Computed values

Q: What does r2SCAN+rVV10 give for a substitutional scandium impurity at the iridium site in B2 AlIr [Pm-3m] (dopant: Sc, 3.12%)?
A: The density of electronic states g(E) within roughly 0.4 eV on either side of the Fermi level is 0.339 states/eV per atom.

Q: What does r2SCAN+rVV10 give for Ta4CrFe3 [P4/mmm]?
A: The density of electronic states g(E) within roughly 0.4 eV on either side of the Fermi level is 0.704 states/eV per atom, the spin polarisation near the Fermi level is 23.42 % and the largest atomic spin magnetic moment is 1.710 μ_B.

Task: estimate the HSE06 result for a neutral Ag vacancy in Sc4AgCu2Zn [R-3m] (32-atom cell).
Answer: density of electronic states g(E) within roughly 0.4 eV on either side of the Fermi level 0.575 states/eV per atom

Q: What does PBEsol give for a substitutional vanadium impurity at the scandium site in rock-salt scandium monoselenide (substituted fraction x = 1/16)?
A: The density of electronic states g(E) within roughly 0.4 eV on either side of the Fermi level is 0.636 states/eV per atom, the spin polarisation near the Fermi level is 7.46 %, the total magnetic moment per cell is 2.82 μ_B and the largest atomic spin magnetic moment is 2.449 μ_B.

Q: What does PBEsol give for Al2Mo3W3 [Pmm2]?
A: The density of electronic states g(E) within roughly 0.4 eV on either side of the Fermi level is 0.413 states/eV per atom, the modulus of rigidity (Hill average) is 140.5 GPa, the Hill Young's modulus EH is 355.9 GPa, the νH is 0.267, the aggregate compressional wave velocity VP is 5.984 km s⁻¹ and the transverse elastic wave velocity in the polycrystal is 3.375 km s⁻¹.

Q: What does SOGGA give for a substitutional titanium impurity at the manganese site in Cu3Au-type Pt3Mn (substituted fraction x = 1/8) (remark: doubtful)?
A: The density of electronic states g(E) within roughly 0.4 eV on either side of the Fermi level is 0.735 states/eV per atom.

Task: estimate the SCAN result for a neutral tantalum interstitial in TaMoS2Se2 [P-6m2] (24-atom supercell).
Answer: density of electronic states g(E) within roughly 0.4 eV on either side of the Fermi level 0.267 states/eV per atom

Task: estimate the r2SCAN result for Ga3Pd2Y2 [C2/m].
Answer: density of electronic states g(E) within roughly 0.4 eV on either side of the Fermi level 0.544 states/eV per atom